[OFR2] Mn13Si3 in Pm-3m, neutral Si_Mn defect (site 2 of 4), 32-atom host supercell (remark: doubtful): density of states within about 0.4 eV of the Fermi energy = 0.831 states/eV per atom, spin polarisation near the Fermi level = 74.88 %, net spin magnetisation per cell = 11 Bohr magnetons, largest local spin magnetic moment μ_spin = 2.402 Bohr magnetons
[DFT (PBEsol)] Ba2PdAu3Zn4 in P-4m2, neutral V_Au defect (4-fold site), 30-atom host supercell: density of states within about 0.4 eV of the Fermi energy = 0.470 states/eV per atom